When a Ga atom (neighbours O at 1.77, 1.83 and 1.88 Å; nearest metal In at 2.85 Å; 2.5 Å from the defect) at an O vacancy holding one H (charge 0; as H on metal; the missing O was bonded to 1 In, 1 Ga and 2 Zn; nearest metals Zn at 2.0 Å, Zn at 2.0 Å, Ga at 2.5 Å, In at 2.6 Å and Ga at 3.3 Å) in amorphous form of InGaZnO$_{4}$ is calculated with DFT-r2SCAN (remark: not checked against measurements; a learned potential made the glass; this method's Ga and In couplings were 30 to 70% too small in two measured radicals; the isotropic part lacks core polarization; this form is never the stable one in HSE06), the Fermi contact term of the ⁶⁹Ga nucleus is 402 MHz, the ⁶⁹Ga hyperfine tensor principal component with the smallest absolute value is 361 MHz, the ⁶⁹Ga hyperfine principal value (intermediate in magnitude) is 365 MHz and the ⁶⁹Ga hyperfine coupling A$_{zz}$ (largest-magnitude principal value) is 481 MHz. When an O vacancy near the interface of SiO$_{2}$ on Si$_{0.75}$Ge$_{0.25}$(110) at the in-plane lattice constant of Si (2.4 Å into the amorphous SiO2 from interface 1, at a site bonded to 2 Si, Fermi level at the VBM of Si0.75Ge0.25, against O2 molecules) is calculated with HISS (remark: one site in one model; not converged with the cell's size; not checked against measurements), the E$_{f}$ (q = +2) is 8.06 eV. When InSb (F-43m) (in shear on (111) along [-1-12], other stresses relaxed) is calculated with DFT-r2SCAN (remark: on a coarse k-mesh that may miss the band edges), the band gap at the r2SCAN maximum stress is 0.00 eV. When the homogeneous gas-phase protolytic reaction between W(OH)2Cl3 and H2O producing W(OH)3Cl2 and HCl is calculated with CCSD(T)//ωB97X-D3(BJ) (remark: the same calculation in ωB97M-V missed its lab check on transition metals' reaction enthalpies; strong spin-orbit coupling is left out), the enthalpy of reaction at 298 K is 5.2 kJ mol⁻¹. We ran DFT-HSE06 on Zn on Al's site next to Zn on Al's site in wurtzite AlN (P63mc) (charge 0, spin 1, about Cs symmetry, nucleus: Zn with 4 N at 1.97 to 2.20 Å, part of the defect, 2.2 Å from the atom with the most spin) (remark: sensitive to the k-mesh; the isotropic part lacks core polarization) and found that its a$_{iso}$(⁶⁷Zn) is -25.5 MHz and its b(⁶⁷Zn) (hyperfine convention A∥ = a + 2b) is 4.49 MHz. When a Si vacancy (charge -1; spin moment 1 μB; 3.4 Å into the Si from the interface; nearest its centre are Si at 0.8 Å, Si at 2.1 Å and Si at 2.2 Å) in a stack of Si$_{0.5}$Ge$_{0.5}$ grown pseudomorphically on Si(001) is calculated with PBEsol on HSE06 geometries (remark: atoms' shifts narrowly missed their lab check; one small model of the interface; atoms move off their sites), the defect-induced initial-state Si 2p core-level shift for one atom 0.8 Å from the defect center is 0.54 eV, the defect-induced initial-state Si 2p core-level shift for one atom 2.1 Å from the defect center is -0.16 eV, the defect-induced initial-state Si 2p core-level shift for one atom 2.2 Å from the defect center is -0.21 eV, the defect-induced initial-state Si 2p core-level shift for one atom 2.3 Å from the defect center is -0.24 eV, the defect-induced initial-state Si 2p core-level shift for one atom 3.4 Å from the defect center is -0.17 eV and the defect-induced initial-state Si 2p core-level shift for one atom 3.5 Å from the defect center is -0.25 eV. We ran DFT-HSE06 on Sr on the Hf site in monoclinic HfO$_{2}$ (P2$_{1}$/c) (charge -1, spin 1/2, about C1 symmetry, nucleus: Hf with 7 O at 2.04 to 2.21 Å, 3.09 Å from the atom with the most spin) (remark: this charge is never the stable one; the isotropic part lacks core polarization) and found that its ¹⁷⁷Hf A-tensor eigenvalue of smallest magnitude is -6.35 MHz, its intermediate-magnitude principal value of the ¹⁷⁷Hf hyperfine tensor is -6.43 MHz and its hafnium-177 hyperfine interaction tensor eigenvalue farthest from zero is -7.27 MHz. When interphase-boundary diffusion of Mo along coincidence-matched Ir(111)/O-terminated α-quartz SiO$_{2}$(0001) (matched at 13:4 surface cells, rotated by 13.9°, SiO2 strained by -0.4% and -0.4%) is calculated with RPBE (remark: the same calculation in r2SCAN missed its lab check; an idealized interface), the Mo_Ir–V_Ir pair migration barrier along [-101] is 2.80 eV and the Mo_Ir–V_Ir pair migration barrier along [1-21] is 2.80 eV. When a bilayer of boron phosphide on WSSe (S-W-Se from the bottom) in AbA Ba stacking (sites lettered from the bottom, anions in capitals, strained to a common lattice) is calculated with rev-vdW-DF2 (remark: not checked against measurements), the Δφ (electrostatic potential in vacuum, above minus below) is 790.3 mV, the interlayer shear mode frequency in the rigid-layer approximation is 12.6 1/cm and the out-of-plane rigid-layer mode frequency is 52.0 1/cm. We ran DFT-PBEsol on C54 TiSi$_{2}$ with Zn substituted on Ti sites at the (113) twin boundary (one solute atom per 0.72 nm², with a the shortest axis and c the longest) (remark: not checked against measurements) and found that its energy of the solute at its most stable segregation site minus that on a substitutional site in bulk TiSi$_{2}$ is -1.64 eV. When an In atom (neighbours O at 2.09, 2.14, 2.17, 2.20 and 2.36 Å; H at 1.95 Å; nearest metal Ga at 3.06 Å; 1.95 Å from the defect) at an O vacancy holding one H (charge +1; as H on metal; the missing O was bonded to 4 In; nearest metals In at 2.2 Å, In at 2.2 Å, In at 2.5 Å, In at 2.6 Å and Ga at 3.6 Å) in amorphous In-Ga-O with In:Ga = 2:1 is calculated with LAK ΔSCF on r2SCAN geometries (remark: not checked against measurements; a learned potential made the glass; without the cell's charged background, about 0.2 eV higher per unit of positive charge), the In 3d binding energy relative to the average for indium in the defect-free film is 0.22 eV. We ran DFT-r2SCAN on Se on the S site adjacent to C on the S site in 2H-MoS$_{2}$ (P6$_{3}$/mmc) (2H polytype, at the measured lattice, charge 0, atom: C with 3 Mo at 2.01 to 2.02 Å, part of the defect) and found that its ground-state Bader charge of C is -0.88 e. When the 12 O atoms (those within 4 Å of the defect) at an O vacancy holding one H (charge +1; as H on metal; the missing O was bonded to 2 Ga and 1 Zn; nearest metals Ga at 1.7 Å, Zn at 2.2 Å, Ga at 2.9 Å, Ga at 3.0 Å and Zn at 3.3 Å) in amorphous In-Ga-Zn oxide (In:Ga:Zn = 1:2:1) is calculated with DFT-r2SCAN (remark: not checked against measurements; a learned potential made the glass; includes a lasting rearrangement of the glass; without the cell's charged background, about 0.2 eV higher per unit of positive charge), the initial-state ⟨E$_{B}$(defect) − E$_{B}$(no defect)⟩ for the O 1s level of the same atoms is 0.13 eV. We ran DFT-r2SCAN on W diffusion via vacancies in Mo$_{3}$Al (Pm-3n) (on Mo's site, paired with a vacancy of Mo) and found that its net atomic charge of W from Bader analysis, lowest-energy state is -0.82 e, its magnetic moment of the tungsten atom in the minimum-energy configuration is 0 μ_B, its relaxation volume in the lowest-energy state is -3.8 Å³, its nearest tungsten-molybdenum separation in the lowest-energy state is 2.48 Å and its nearest tungsten-aluminum separation in the lowest-energy state is 2.76 Å. We ran rev-vdW-DF2 on the band of the O-H stretch of hydrogen-bonded OH bonded to Si (the 3rd highest in wavenumber of 3 such; one mode per cell) at the reacting site after the step O-H* + SiMe3(NEt2) → O-SiMe2(NEt2)* + CH4 on amorphous SiO$_{2}$ with 4.1 OH/nm² (1.5 nm² cell) (remark: not checked against measurements; one small patch, and a learned potential made the glass; the product may have lower forms) and found that its out-of-plane IR intensity per cell is 240 km/mol. When an O atom (bonded to H and O; one of 2 alike) of gaseous hydrogen peroxide (H2O2) (isolated molecule) is calculated with all-electron r2SCAN ΔSCF on r2SCAN+rVV10 geometries, the O 1s core-level shift with respect to O bound to 2 H atoms in gaseous H$_{2}$O is 0.96 eV. When the gas-phase dissociative electron attachment e⁻ + Ni(vtms)(CO)3 → Ni(CO)3⁻ + SiMe3(vinyl) (vtms: vinyltrimethylsilane) is calculated with PBE0-D3(BJ)//ωB97X-D3(BJ) (remark: not checked against measurements), the 0 K thermochemical limit for the reaction is -0.40 eV. We ran DD-PBE0 on r2SCAN geometries on an Ge atom inserted into amorphous Si$_{2}$N$_{2}$O (Fermi level at mid-gap) (remark: not checked against measurements; a learned potential made the glass; no lower charge was tried; the guest binds to a flaw of the glass in some cells) and found that its charge state with the lowest formation energy is 0.00 e. When the gas-phase dissociative ionization e⁻ + Sn(allyl)Cl3 → Sn(allyl)Cl2⁺ (rearranged) + Cl + 2 e⁻ is calculated with CCSD(T)//ωB97X-D3(BJ) (remark: not checked against measurements), the 0 K thermochemical limit for the reaction is 10.86 eV. We ran DD-PBE0 on HSE06 geometries on Sr on the Hf site adjacent to Sr on the Hf site in ordered Hf$_{0.5}$Zr$_{0.5}$O$_{2}$ (Pc) (polar orthorhombic phase, Hf and Zr in alternate (001) planes, charge -1, spin 1/2, about C1 symmetry, nucleus: Zr with 7 O at 2.03 to 2.38 Å, 2.11 Å from the atom with the most spin) (remark: this charge is never the stable one; the isotropic part is numerically unsure by about 3 MHz; the isotropic part lacks core polarization) and found that its ⁹¹Zr Fermi contact term A$_{iso}$ is 14.0 MHz. We ran PBEsol on r2SCAN geometries on K on the Ti site in RuTi (Pm-3m) (remark: not checked against measurements; may not be converged with the cell's size) and found that its solution energy of K relative to bulk K and bulk Ti is 6.61 eV. We ran DFT-r2SCAN on an O atom (bonded to 3 Zn; to 1 Ga and 2 Zn without the defect; 1.46 Å from the defect) at interstitial H (charge -1; as a hydroxyl; nearest metals Ga at 2.4 Å, Zn at 2.5 Å, Zn at 2.5 Å, Zn at 2.7 Å and Zn at 2.7 Å) in amorphous Ga-Zn-O with Ga:Zn = 1:2 (remark: such values missed their lab check; a learned potential made the glass; metals trap two of the electrons, and in HSE06 such forms are almost never as stable as charge +1; includes a lasting rearrangement of the glass) and found that its ¹⁷O quadrupolar coupling constant C_Q is -3.12 MHz and its quadrupolar asymmetry parameter η$_{Q}$ is 0.74. When the Ar interstitial in wurtzite CdSe (P6$_{3}$mc) is calculated with r2SCAN+rVV10 with HSE06 band edges (remark: a lower state may be missing), the stable dopant charge state q (the only one) is 0.00 e. When Sc on the Ga site adjacent to F on the N site in alpha-GaN (in its lowest form at each charge) is calculated with DD-r2SCAN (remark: not checked against measurements), the relaxation volume in charge state 0 is 9.5 Å³, the biaxial strain coefficient of the formation energy, (001) plane, tensile strain positive, charge state q = 0 is -135 meV/%, the strain sensitivity of the defect formation energy under [100] uniaxial tensile stress, signed minimum over orientations (q = 0) is -56 meV/% and the rate of change of the formation energy with uniaxial-stress tensile strain along [100], q = 0, highest value over orientations is -40 meV/%.